Calculated properties

Ga6 S2 Se3 Te1, two-dimensional structure by PBEsol -> mean distance to the nearest neighbour 2.431 Å, height between the outermost atoms 5.028 Å, lattice constant a 6.482 Å, mean distance from Te to its 3 nearest neighbours 2.647 Å